{"compound": "gas-phase reaction Ti(N(CH3)2)4 + Si(NH2)4 → Ti(N(CH3)2)3(NH2) + Si(NH2)3(N(CH3)2)", "system": "second reactant: a molecular model of an amino group; surface modeled: silicon nitride", "method": "ωB97X-D3(BJ)", "length of the reacting Ti–N bond in the first reactant [Å]": 1.90, "Mayer bond order in reactant 1 of the Ti–N bond involved in the reaction": 0.96, "Ti partial charge in the first reactant (Hirshfeld scheme) [e]": 0.51, "internuclear distance of the reacting Si–N bond in the second reactant [Å]": 1.72, "BO_Mayer(Si–N) of the reacting bond in reactant 2": 1.18, "q(Si) (Hirshfeld, second reactant) [e]": 0.46}